{"compound": "interstitial O near the a-HfO2/a-Al2O3 interface", "system": "5.5 Å into the amorphous Al2O3 from interface 1, bonded to 1 Al + 1 O at charge +1, bonded to 3 Al at charge -2", "method": "r²SCAN", "remark": "one site in one model; a metastable level in HSE06; the glass itself may hold the carrier; the same calculation in HSE06 missed its lab check", "transition level above valence band of amorphous HfO2 (0/-1) [eV]": 0.78}
{"compound": "O vacancy with 2 added H atoms near the amorphous HfO2/amorphous SiO2 interface", "system": "1.5 Å into the amorphous SiO2 from interface 1", "method": "HISS", "remark": "one site in one model; a metastable level in HSE06; the same calculation in HSE06 missed its lab check", "transition level above valence band of amorphous HfO2 (+2/+1) [eV]": 4.88}
{"compound": "an O vacancy near the interface of HfO2 on GaAs(110)", "system": "4.2 Å into the amorphous HfO2 from interface 1, the upper (110) face of GaAs against HfO2, at a site bonded to 4 Hf", "method": "HSE06", "remark": "one site in one model; one charge is only metastable; the glass itself may hold the carrier; includes a wider rearrangement of the stack; this method missed its lab check", "transition level above valence band of amorphous HfO2 (-1/-2) [eV]": 5.25, "transition level below conduction band of amorphous HfO2 (-1/-2) [eV]": 0.31}
{"compound": "a-La2O3/a-HfO2 interface with a nearby oxygen vacancy", "system": "1.2 Å into the amorphous La2O3 from interface 1, at a site bonded to 1 Hf + 3 La", "method": "HSE06", "remark": "one site in one model; the glass itself may hold the carrier; this method missed its lab check", "transition level above valence band of amorphous HfO2 (-1/-2) [eV]": 5.24, "transition level below conduction band of amorphous HfO2 (-1/-2) [eV]": 0.31}
{"compound": "interstitial O atom close to the interface of amorphous HfO2 with single-layer WSe2", "system": "0.2 Å into the monolayer WSe2 from interface 1, bonded to 1 Hf + 1 Se at charge 0, bonded to 3 Hf at charge -2", "method": "HSE06+D3(BJ)", "remark": "one site in one model; one charge is only metastable; the defect moves or rebonds away from this site; its depth differs with its charge; this method missed its lab check", "transition level above valence band of amorphous HfO2 (-1/-2) [eV]": 1.15, "transition level below conduction band of amorphous HfO2 (-1/-2) [eV]": 4.41}